First-principles data

| crystal | symmetry | system | method | electron affinity [eV] |
|---|---|---|---|---|
| AlAs₂In₄P₃ (112̄0) | R3m | d_slab = 6.2 Å | HSE03 | 4.54 |